DFT results

HSE06 gives Mg substituting for Ga neighboring Mg substituting for Ga in monoclinic Ga$_2$O$_3$ (charge 0, spin 1, on the Ga site with 4 O at a mean 1.84 Å and the Ga site with 6 O at a mean 2.00 Å, about C1 symmetry, nucleus: Mg with 6 O at 2.01 to 2.13 Å, part of the defect, 2.08 Å from the atom with the most spin) (remark: the isotropic part lacks core polarization) a ²⁵Mg isotropic hyperfine coupling constant of 1.10 MHz and an anisotropic ²⁵Mg hyperfine coupling constant b (A∥ = a + 2b) of -0.13 MHz.

TASK on r²SCAN geometries predicts that Si-substituted AlAs (F-43m, As-site dopant fraction 6.25%, dopant concentration 1.4×10²¹ cm⁻³) (non-SOC calculation, ordered array of neutral impurities, host at its undoped r2SCAN lattice constants) (remark: not checked against measurements) has a valence-band shift ΔE$_v$ relative to the undoped crystal, aligned at the host cores of 0.282 eV, an unfolded spectral weight of the valence band maximum of 84 %, a VBM weight on Si of 14 %, a doping-induced conduction band edge shift (aligned at the host cores) of 0.061 eV, a spectral weight retained by the conduction band edge of 99 % and a Si contribution to the conduction band minimum of 2.4 %.

rev-vdW-DF2 predicts that the surface reaction SiCl$_4$_ad → SiCl$_3$_ad + Cl_ad on Si-terminated NbSi$_2$(10$\bar{1}$2) in the presence of 16.3 coadsorbed F per nm² (slab cell with a surface area of 1.53 nm²) (remark: the layer has a lower arrangement that the search missed; the barrier may be too high, as the path starts above the reactants' lowest state; the surface itself rearranges; counts from the reactant's rearranged layer; the top may be too high, as its layer is in a higher form than the reactant's; may include a further rebuilding of the surface) has a Si-Cl bond length in the transition state (breaking bond) of 2.42 Å, an abs(ν$_{imag}$) at the TS, rigid slab of 68 cm^-1, a net Bader charge on the adsorbate in the activated complex of -0.24 e and a zero-point energy correction to the forward activation energy of -0.01 eV.

PBE0-D3(BJ)//ωB97X-D3(BJ) gives the gas-phase protolysis Ni(CH2CHCH2)Cp + CH3CH(CH3)OH → Ni(CH3CH(CH3)O)Cp + CH3CHCH2 (remark: the same calculation in ωB97M-V missed its lab check on activation energies) a Δ‡H at 298 K (triplet PES, referenced to separated reactants) of 46.1 kJ/mol.

HSE06 gives Y substituting for Al neighboring a missing N atom in 2H-AlN (charge +2, spin 1/2, about Cs symmetry, nucleus: N with 4 Al at 1.84 to 1.92 Å, 1.84 Å from the atom with the most spin, mean of 2 alike) a principal component of A(¹⁴N) with the smallest absolute value of 5.81 MHz, a nitrogen-14 hyperfine interaction tensor eigenvalue with the middle absolute value of 5.89 MHz, a largest-magnitude principal value of the ¹⁴N hyperfine tensor of 11.9 MHz and a core spin-polarisation contribution to the ¹⁴N Fermi contact term of -1.81 MHz.

r²SCAN gives one additional Cl atom incorporated in an amorphous TaC matrix (mean of the per-cell values) (remark: not checked against measurements; a site's energy may be too low, if the glass itself settled; a most stable site has a host atom moved to another place, and a lower one may have been missed; an unconverged hop may be higher; leaves out a cell with no converged saddle; a learned potential made the glass) a zero-point correction to the activation energy of diffusion of 0.00 eV.

harmonic transition-state theory on RPBE//rev-vdW-DF2 gives SiH$_3$Cl* → SiH$_3$* + Cl* on Si-terminated C54-TiSi$_2$(111) with preadsorbed C$_6$H$_6$ at 1.7 nm⁻² (slab cell with a surface area of 1.82 nm²) (remark: only an estimate, as no saddle converged) a log10 of the backward rate constant in site⁻¹ s⁻¹ at 300 °C and unit coverages of 8.6 and a log10 of the reactive sticking coefficient at 300 °C, neglecting site blocking by the layer of -7.8.

r²SCAN predicts that Be-doped InAlP$_2$ (P-4m2, 6.25% of In sites substituted, 6.8×10²⁰ cm⁻³) (atomically ordered alloy, neutral dopants on a regular lattice, r2SCAN cell of the dopant-free crystal, SOC off) (remark: not checked against measurements) has a number of mobile holes per impurity atom of 1.

rev-vdW-DF2 gives Ni(CH$_2$CHCH$_2$)$_2$* ⟶ Ni(CH$_2$CHCH$_2$)* + CH$_2$CHCH$_2$* on Ni/Si-terminated NiSi(111) with a CH$_3$ areal density of 5.2 per nm² (slab cell with a surface area of 1.16 nm²) (remark: the saddle has no imaginary mode on a rigid slab; the surface itself rearranges; the layer rearranges into a higher form than its reference, and a lower one may exist; getting through the layer probably has a higher barrier; the saddle is mainly another motion than the bond's breaking) a Ni-C bond length in the transition state (breaking bond) of 2.21 Å, a net Bader charge on the adsorbate in the activated complex of -2.01 e and a zero-point energy correction to the forward activation energy of 0.01 eV.

ωB97X-D3(BJ) predicts that the gas-phase silylation Cu(dmap)2 + SiHCl3 → Cu(SiCl3)(dmap) + Hdmap (Hdmap: 1-dimethylamino-2-propanol, dmap: 1-dimethylamino-2-propoxide) has a ΔS of reaction at 1 bar and 298 K of 41.5 J/(mol K) and a zero-point vibrational energy contribution to the heat of reaction of 5.4 kJ/mol.

HSE06 on r²SCAN geometries gives a Ga atom (bonded to 5 O at 1.90 to 2.06 Å) in amorphous In-Ga-O with In:Ga = 1:5 (melt-quench model no. 7, without defects) (remark: such values missed their lab check; a learned potential made the glass) a ⁷¹Ga quadrupole coupling C_Q (eQV_zz/h) of 13.4 MHz.

r²SCAN + transition-state theory with a kT/h prefactor gives near-interface V_O, SiO$_2$ on Si-strained Si$_{0.75}$Ge$_{0.25}$(110) (0.1 Å into the Si0.75Ge0.25 from interface 1, total charge +1, reaction: Si-H-Si → Si-Si + H on a nearby anion) (remark: one path at one site in one model; not checked against measurements) an order of magnitude, log10(k/s⁻¹), of the forward rate with zero-point vibrational energy correction at 125 °C of -9.8 and an order of magnitude, log10(k/s⁻¹), of the forward rate with zero-point vibrational energy correction at 400 °C of -0.3.

PBEsol on r²SCAN geometries gives solute K atoms in cubic Nb (space group Im$\bar{3}$m) (remark: the same calculation in r2SCAN missed its lab check on differences between solutes) an equilibrium vacancy-mechanism diffusion activation energy Q, measured from its lowest-energy site of 2.76 eV.

PW6B95-D3(BJ)//ωB97X-D3(BJ) predicts that the reactant complex of the gas-phase reaction Hf(CH3)2Cp2 + Si(OH)3(Si(OH)3) → Hf(Si(OH)3)(CH3)Cp2 + Si(OH)3(CH3) (singlet; second reactant: a molecular model of an oxygen vacancy, which is an Si-Si bond; surface modeled: silica) (remark: not checked against measurements) has a relative enthalpy at 298 K (vs. separated reactants) of -29.3 kJ/mol.

r²SCAN predicts that an O atom (bonded to 2 Ga; to 1 In and 2 Ga without the defect; 1.37 Å from the defect) at interstitial H (charge -1; as a hydroxyl; nearest metals Ga at 2.4 Å, Ga at 2.4 Å, Ga at 2.5 Å, Ga at 2.7 Å and In at 2.9 Å) in amorphous In-Ga-O with In:Ga = 1:2 (remark: such values missed their lab check; a learned potential made the glass; metals trap two of the electrons, and in HSE06 such forms are almost never as stable as charge +1; includes a lasting rearrangement of the glass) has a ¹⁷O NMR quadrupolar coupling parameter C_Q of -4.42 MHz and a quadrupole asymmetry parameter η of 0.65.

PBEsol predicts that the band of the symmetric Mo-Cl stretch of Cl bonded to Mo (one mode per cell) at the reacting site after the step O-MoCl4* + N2H4 → O-MoCl3(NHNH2)* + HCl (earlier: MoCl5 binds at O-H and loses Cl as HCl) on α-cristobalite SiO2(101) with 4.9 single silanols per nm² (1.6 nm² cell) (remark: not checked against measurements; the product may have lower forms; less sure, as it couples to atoms that were held) has an I$_{IR}$ per cell (E ⊥ surface) of 19 km/mol.

ωB97X-D3(BJ) gives the gas-phase ligand transfer Pt(acac)2 + BCl$_3$ -> Pt(acac)Cl + BCl$_2$OC(CH$_3$)(CHC(CH$_3$)(O)) (acac: acetylacetonate) an entropy of the singlet transition state for step 1 of 2 relative to the separated reactants at 298 K and 1 bar of -171.7 J/(mol K) and a zero-point part of the activation enthalpy with respect to the separated reactants in step 1 of the 2-step singlet mechanism of 2.2 kJ/mol.

r²SCAN-D4//ωB97X-D3(BJ) gives the oxidative addition RhCl3(g) + H2S(g) → RhH(SH)Cl3(g) (remark: the same calculation in ωB97M-V missed its lab check on transition metals' reaction enthalpies; a ground state's spin is unsure; a species has a lower, rearranged form) an enthalpy of reaction at 298 K of -46.7 kJ/mol.

rev-vdW-DF2 gives SiH$_3$Cl adsorbed on the Ru/Si-terminated (110) facet of RuSi with CsCl-type structure at an O precoverage of 13.4 per nm² (slab cell with a surface area of 0.97 nm²) (remark: the surface itself rearranges; the layer rearranges into a lower form than its reference; it may split as it lands; the layer has a lower arrangement that the search missed; may include a further rebuilding of the surface) a d$_{max}$(Si-H) within the adsorbate of 1.49 Å and a d_Si–Cl of the adsorbed species of 2.08 Å.

PBEsol on r²SCAN geometries gives one impact of a neutral 5 eV H atom on rearranged form of amorphous Al2O3 with F (incident along the normal, on a line that passes 1.32 Å from F 0.7 Å above the top and 1.45 Å from Al 0.5 Å below the top, slab at 0 K, at the moment of the greatest force on the projectile) (remark: not checked against measurements; one trajectory, not a mean; a learned potential made the glass) a PE vs. resting slab + distant projectile of 2.04 eV.

HSE06 at r²SCAN's lattice predicts that S substituting for As neighboring a missing In atom in CuAu-I ordered InGaAs$_2$ (space group P$\bar{4}$m2) (layer-by-layer In/Ga ordering on (001) in place of the nearly random real alloy, charge q = -2, Cs-symmetric) has a mean bond length d_S–Ga from the defect S to its 2 nearest Ga atoms (64-atom host supercell, 1×1×1 k-mesh) of 2.406 Å.

PBEsol gives Mg on the Al site at the Σ11 (113)[1$\bar{1}$0] symmetric tilt grain boundary in L1_2 Al$_3$Sc (1 solute atom per 1.11 nm²) (remark: not checked against measurements) a Δ(2γ_int) per solute atom in the Rice-Wang model, solute in the as-cleaved position (negative = embrittling) of 0.25 eV.

r²SCAN+rVV10 predicts that a top Al atom (originally bonded to 5 F) carrying 1 OH (the surface has 1 F fewer) on α-AlF3(01-12) at its fivefold site (1.92 nm² cell) has a Bader charge of the Al atom of 2.64 e, a total Bader charge of the ligands of -0.84 e, a Δz of the Al atom (positive outward) of 0.00 Å, a shortest bond distance from the Al atom to the surface of 1.74 Å and a N$_b$(Al–surface), remaining of 4.

RPBE on rescaled rev-vdW-DF2 geometries predicts that outward diffusion of F at the Sc-terminated ScSi(010) surface (axes c < a < b, the most weakly bound atom of an adsorbed layer of 5.2 F atoms/nm² (3 per cell), with the others left on the surface, from its most stable site 2.15 to 4.3 Å deep to that up to 2.15 Å deep) (remark: not checked against measurements; not the effective barrier, as the route passes a lower minimum that would trap the atom) has an energy of the saddle point relative to the starting site, without zero-point energy of 1.65 eV.